{"compound": "CaAu₂In", "space_group": "Fm-3m, #225", "method": "HSE06", "density of states within about 0.4 eV of the Fermi level [states/eV per atom]": 0.309}
{"compound": "CaAg3In", "space_group": "I4mm", "system": "(100) surface, 8.2 Å film", "method": "r2SCAN+SOC", "remark": "doubtful: it includes the strain energy of another functional's geometry", "surface energy [J/m2]": 0.77}
{"compound": "Pt₈Ni", "space_group": "I4/mmm, #139", "method": "PBEsol", "density of states within about 0.2 eV of the Fermi level [states/eV per atom]": 1.599, "spin polarisation near the Fermi level [%]": -27.89, "shear modulus (Hill average) [GPa]": 83.03, "Young's modulus (Hill average) [GPa]": 226.7, "elastic constant C11 [GPa]": 401.0, "elastic constant C12 [GPa]": 198.6}
{"compound": "Sn₄Ge₆S₂Te₇Se", "space_group": "Pm, #6", "method": "optB86b-vdW", "volume [Å³/atom]": 27.4}
{"compound": "NbW₂S₄Te₂", "space_group": "Cm, #8", "system": "2D sheet, layer number N = 1", "method": "HSE06", "theoretical band gap [eV]": 0.00}
{"compound": "Ga₇Al₃", "space_group": "P-1, #2", "method": "PBEsol", "remark": "doubtful: the cell's symmetry or starting geometry may have kept it from a lower structure", "density of states within about 0.4 eV of the Fermi level [states/eV per atom]": 0.391}
{"compound": "Cd₂Hg₃Zn₂Te₇", "space_group": "Cm, #8", "system": "Cl-for-Te substitution (site 3 of 7), 1-in-21 replacement", "method": "PBEsol", "remark": "doubtful", "substitution energy [eV]": 0.18}
{"compound": "LaPdZn", "space_group": "P31m", "method": "HISS", "density of states within about 0.4 eV of the Fermi level [states/eV per atom]": 0.552}
{"compound": "ZrAuGe₂", "space_group": "C2/m, #12", "system": "neutral Au-on-Ge antisite defect (next to 4 Au and 4 Zr), simulation box of 32 atoms", "method": "HSEsol", "density of states within about 0.4 eV of the Fermi level [states/eV per atom]": 0.345}
{"compound": "SrAgTeF", "space_group": "P4/nmm", "method": "r²SCAN", "volume [Å³/atom]": 22.8}
{"compound": "ε-Fe₅Al₈", "method": "SCAN", "density of states within about 0.4 eV of the Fermi level [states/eV per atom]": 0.343, "spin polarisation near the Fermi level [%]": -35.18, "largest spin moment on one atom [μB]": 2.126}
{"compound": "Ca₄RhAg₃ (10-10) surface", "space_group": "R-3m, #166", "system": "slab thickness = 5.8 Å", "method": "LDA", "density of states within about 0.2 eV of the Fermi level [states/eV per atom]": 0.476}
{"compound": "Sc₂Rh₅GaB₂", "space_group": "P4/mbm, #127", "method": "PBEsol", "density of states within about 0.4 eV of the Fermi level [states/eV per atom]": 0.302}
{"compound": "Ru₂NiAl₂", "space_group": "I4mm, #107", "system": "neutral Al vacancy (8-fold site), simulation box of 25 atoms", "method": "PBEsol", "density of states within about 0.4 eV of the Fermi level [states/eV per atom]": 1.088}
{"compound": "chalcopyrite CuAlS₂", "system": "Te-for-Al substitution, 1-in-8 replacement", "method": "mBEEF", "largest spin moment on one atom [μB]": 0.231}
{"compound": "TaV2Co5", "space_group": "I4/mmm", "method": "MACE-MPA-0 (machine-learned potential)", "shear modulus (Hill average) [GPa]": 71.31, "Young's modulus (Hill average) [GPa]": 190.1, "elastic constant C11 [GPa]": 235.6, "elastic constant C12 [GPa]": 158.9, "elastic constant C13 [GPa]": 165.0, "elastic constant C33 [GPa]": 264.6}
{"compound": "Mg₂HfPd₉", "space_group": "P4/mmm, #123", "system": "In-for-Mg substitution, 1-in-4 replacement", "method": "HSE06", "density of states within about 0.4 eV of the Fermi level [states/eV per atom]": 0.490}
{"compound": "Sc₆Al₂N", "space_group": "Fm-3m, #225", "system": "neutral Sc vacancy, relative to the pure elements, supercell of 36 atoms", "method": "r²SCAN", "formation energy [eV]": 1.85}
{"compound": "IrTe₆I₃", "space_group": "R-3c, #167", "method": "r2SCAN+rVV10", "lattice constant a [Å]": 15.49, "lattice constant c [Å]": 10.02}
{"compound": "RuPdGeSi", "space_group": "Pmn21", "method": "HSE06", "theoretical gap between filled and empty levels [eV]": 0.036}
{"compound": "Cd₃SnSe₄", "space_group": "P4/mmm, #123", "system": "neutral Sn-on-Cd antisite defect (site 2 of 2), simulation box of 32 atoms", "method": "r2SCAN+rVV10", "density of states within about 0.4 eV of the Fermi level [states/eV per atom]": 0.152}
{"compound": "HfZr2NbN4", "space_group": "R-3m", "system": "C substituting for N (next to 3 Hf and 3 Zr), 6.25% C", "method": "r²SCAN", "lattice constant a [Å]": 3.211, "lattice constant c [Å]": 31.36, "mean distance from the doped site to its 6 nearest neighbours [Å]": 2.252, "change in volume per atom [%]": 0.644}
{"compound": "FeNiB", "space_group": "Pmma, #51", "system": "neutral B vacancy (next to 3 Fe and 6 Ni), simulation box of 36 atoms", "method": "r²SCAN", "density of states within about 0.4 eV of the Fermi level [states/eV per atom]": 0.659, "spin polarisation near the Fermi level [%]": -56.93, "net spin moment of the cell [μB]": 35.77, "largest spin moment on one atom [μB]": 2.822}
{"compound": "NaC₂O₂", "space_group": "P2₁/c, #14", "system": "Ca-for-Na substitution, 1-in-8 replacement", "method": "SevenNet-l3i5+D3(BJ) (machine-learned potential)", "substitution energy [eV]": -2.44}